When FeCr2Te4 (Fd-3m) is calculated with hybrid DFT (HSE06), the net magnetic moment μ is 0.33 μ_B/atom. We ran DFT (LDA) on CrCoI4 (Cmmm) (at 2 GPa) and found that its net magnetic moment μ is 0.18 μ_B/atom. When gadolinium cuprate (Gd₂CuO₄) (I4/mmm, No. 139) (+1.5% biaxial strain in the (001) plane) is calculated with DFT-PBE, the net magnetic moment μ is 1.99 μ_B/atom. When AlFeLa₂O₆ (R3̄, No. 148) (+3% biaxial strain in the (0001) plane) is calculated with DFT-PBEsol (remark: doubtful), the net magnetic moment μ is 0.10 μ_B/atom.